DFT results

At the GGA-PBE level, ordered Sn0.5Si1.5GeC (space group Cm) (ε_[100] = -1%, uniaxial) shows a near-Fermi-level density of states (DOS, window half-width ≈ 0.2 eV) of 0.088 states/eV per atom, an energy difference ΔE with respect to the unstrained lattice of 1.240 meV/atom and a uniaxial stress (tension positive) of -2.229 GPa. According to r2SCAN+D3(BJ), Se (space group Pm-3m) (+3.6% (001) biaxial strain) has a near-Fermi-level density of states (DOS, window half-width ≈ 0.2 eV) of 0.524 states/eV per atom and an average in-plane normal stress (+ tensile, − compressive) of 4.445 GPa. At the r2SCAN+D3(BJ) level, ZnSnN2 (space group P-6m2) shows a near-Fermi-level density of states (DOS, window half-width ≈ 0.2 eV) of 0.237 states/eV per atom. At the GGA-PBEsol level, RuCo3 (space group Pm-3m) shows a near-Fermi-level density of states (DOS, window half-width ≈ 0.2 eV) of 1.607 states/eV per atom, an avg. Fermi velocity v_F of 2.733 10⁵ m/s, an electron spin polarization in an energy window around E_F of -4.01 % and a maximum site-projected spin moment of 1.030 Bohr magnetons. At the DFT-LDA level, MnP-type VAs (biaxially strained by +3% in the (010) plane, cell otherwise fixed) shows a near-Fermi-level density of states (DOS, window half-width ≈ 0.2 eV) of 0.699 states/eV per atom. According to PBE+D3(BJ), CuSnO2 (space group P4mm) has a near-Fermi-level density of states (DOS, window half-width ≈ 0.2 eV) of 0.438 states/eV per atom and an avg. Fermi velocity v_F of 3.264 10⁵ m/s. At the DFT-LDA level, TaMoN (space group P4/nmm) (-2.25% (110) biaxial strain) shows a near-Fermi-level density of states (DOS, window half-width ≈ 0.2 eV) of 0.256 states/eV per atom. At the DFT-LDA level, Li2F (space group P-3m1) (on the lattice of Ag2F) shows a near-Fermi-level density of states (DOS, window half-width ≈ 0.2 eV) of 0.137 states/eV per atom. At the DFT-LDA level, epsilon-Ti2N (ε_[100] = +3%, uniaxial) shows a near-Fermi-level density of states (DOS, window half-width ≈ 0.2 eV) of 0.479 states/eV per atom, an energy difference ΔE with respect to the unstrained lattice of 6.724 meV/atom and a uniaxial stress (tension positive) of 6.132 GPa. At the GGA-PBEsol level, PdCd3 (space group Pm-3m) shows a near-Fermi-level density of states (DOS, window half-width ≈ 0.2 eV) of 0.305 states/eV per atom and an avg. Fermi velocity v_F of 12.19 10⁵ m/s. According to GGA-PBE, NiSi (space group Pmmn) (+1.5% strain along [010], no Poisson relaxation) has a near-Fermi-level density of states (DOS, window half-width ≈ 0.2 eV) of 0.281 states/eV per atom and an avg. Fermi velocity v_F of 5.732 10⁵ m/s. According to DFT-LDA, Fe4Co3Pd (space group Im-3m) (sheared by +3.6% between the [001] and [110] axes) has a near-Fermi-level density of states (DOS, window half-width ≈ 0.2 eV) of 1.105 states/eV per atom, an electron spin polarization in an energy window around E_F of -72.84 %, a maximum site-projected spin moment of 2.698 Bohr magnetons, an energy difference ΔE with respect to the unstrained lattice of 6.347 meV/atom and a shear stress component of 5.086 GPa. At the GGA-PBE level, LiNi4Au2Cd (space group Pmmm) (remark: doubtful) shows a near-Fermi-level density of states (DOS, window half-width ≈ 0.2 eV) of 0.922 states/eV per atom. According to GGA-PBEsol, InGaNAs (space group P3m1) (+1.6% (0001) biaxial strain) has a near-Fermi-level density of states (DOS, window half-width ≈ 0.2 eV) of 0.308 states/eV per atom, an avg. Fermi velocity v_F of 4.054 10⁵ m/s and an average in-plane normal stress (+ tensile, − compressive) of 1.225 GPa. According to DFT-LDA, Cu2AuSn (space group Fm-3m) (in the Cu2NiSn lattice) has a near-Fermi-level density of states (DOS, window half-width ≈ 0.2 eV) of 0.204 states/eV per atom and an avg. Fermi velocity v_F of 12.81 10⁵ m/s. According to LAK, TiWIrCu (space group P4mm) has a near-Fermi-level density of states (DOS, window half-width ≈ 0.2 eV) of 0.622 states/eV per atom and an avg. Fermi velocity v_F of 2.222 10⁵ m/s. At the PW91 level, L12 ZrRh3 (space group Pm-3m) shows a near-Fermi-level density of states (DOS, window half-width ≈ 0.2 eV) of 0.917 states/eV per atom and an avg. Fermi velocity v_F of 4.255 10⁵ m/s. At the rev-vdW-DF2 level, full-Heusler TiNi2Sn shows a near-Fermi-level density of states (DOS, window half-width ≈ 0.2 eV) of 0.662 states/eV per atom and an avg. Fermi velocity v_F of 3.080 10⁵ m/s. According to r²SCAN, Heusler TiRu2Al (space group Fm-3m) has a near-Fermi-level density of states (DOS, window half-width ≈ 0.2 eV) of 0.833 states/eV per atom and an avg. Fermi velocity v_F of 3.515 10⁵ m/s. At the r²SCAN level, Pt5Rh3 (space group I4/mmm) (+0.5% (001) biaxial strain) shows a near-Fermi-level density of states (DOS, window half-width ≈ 0.2 eV) of 1.720 states/eV per atom, an energy difference ΔE with respect to the unstrained lattice of 0.716 meV/atom and an average in-plane normal stress (+ tensile, − compressive) of 1.617 GPa. At the GGA-PBEsol level, InBNAs (space group R3m) shows a near-Fermi-level density of states (DOS, window half-width ≈ 0.2 eV) of 0.047 states/eV per atom. At the DFT-LDA level, Nb3Mo3AgAl (space group Pmm2) shows a near-Fermi-level density of states (DOS, window half-width ≈ 0.2 eV) of 1.086 states/eV per atom. According to DFT-LDA, IrCoAl2 (space group Fm-3m) has a near-Fermi-level density of states (DOS, window half-width ≈ 0.2 eV) of 0.426 states/eV per atom and an avg. Fermi velocity v_F of 3.518 10⁵ m/s. At the r²SCAN level, NbWCN (space group P3m1) shows a near-Fermi-level density of states (DOS, window half-width ≈ 0.2 eV) of 0.109 states/eV per atom.